* ordered Si0.5Ge0.5 in Imm2, neutral V_Si defect (site 5 of 5), 32-atom supercell, Ge-rich conditions: SevenNet-0 (machine-learned potential) E_f 1.71 eV
* CdSnO2 in Pmm2, neutral V_Cd defect (site 1 of 2), 24-site supercell, all Δμ = 0 relative to the elemental phases: mBEEF (remark: doubtful: it includes the strain energy of another functional's geometry) E_f 2.11 eV
* Ba4ZnAl in P4/mmm, neutral Al_Zn defect, 24-site supercell, all Δμ = 0 relative to the elemental phases: r²SCAN+rVV10+SOC E_f 0.02 eV
* In5GaP3As3 in Cm, neutral As vacancy (site 2 of 3), 36-atom cell, from the pure elements: r2SCAN meta-GGA (remark: doubtful) E_f 2.98 eV
* Sr3NbFe2O9 in P-3m1, neutral O_i defect, 45-site supercell, all Δμ = 0 relative to the elemental phases: DFT (PBEsol) E_f 1.53 eV
* GaAl4P2Sb3 in Imm2, neutral V_Sb defect (next to 4 Al), 30-site supercell, all Δμ = 0 relative to the elemental phases: PET-OMat-S+D3(BJ) (machine-learned potential) E_f 3.01 eV
* TeI4 (tellurium tetraiodide) in P-1, neutral V_I defect (site 4 of 4), 30-atom supercell, I-rich conditions: PET-OMat-S (machine-learned potential) (remark: doubtful: it includes the strain energy of another functional's geometry) E_f 0.95 eV
* Y3Pd12Ag in P4/mmm, neutral V_Y defect (site 1 of 2), 32-site supercell, all Δμ = 0 relative to the elemental phases: DFT (PBEsol) E_f 5.46 eV
* Ti3TaC2N2 in R-3m, neutral V_Ta defect, 32-site supercell, all Δμ = 0 relative to the elemental phases: DFT (PBEsol) E_f 6.03 eV
* Na2AgP in Cmcm, neutral Ag_i defect, 32-site supercell, all Δμ = 0 relative to the elemental phases: SevenNet-0 (machine-learned potential) E_f 0.97 eV
* Ru3P2 in P-3m1, neutral V_P defect, 30-atom supercell, P-rich conditions: GAM (remark: doubtful: it includes the strain energy of another functional's geometry) E_f 5.24 eV
* YCu2Zn in Pnma, neutral Y_Cu defect (9-fold site), 32-site supercell, all Δμ = 0 relative to the elemental phases: PET-OMat-S (machine-learned potential) E_f 1.67 eV
* Be17Hf2 in R-3m, neutral V_Be defect (12-fold site), 38-atom supercell, Be-rich conditions: PET-MAD-S 1.6 (machine-learned potential) E_f 1.75 eV
* Ga3AlSe2S2 in P3m1, neutral V_Al defect, 32-site supercell, all Δμ = 0 relative to the elemental phases: rVV10 E_f 2.79 eV
* Ba5LaO6 in C2/m, neutral V_Ba defect (site 2 of 3), 36-site supercell, all Δμ = 0 relative to the elemental phases: BEEF-vdW (remark: doubtful: it includes the strain energy of another functional's geometry) E_f 0.56 eV
* Hf2AgCu in P4mm, neutral V_Cu defect, 32-site supercell, all Δμ = 0 relative to the elemental phases: r²SCAN+SOC (remark: doubtful: it includes the strain energy of another functional's geometry) E_f 1.13 eV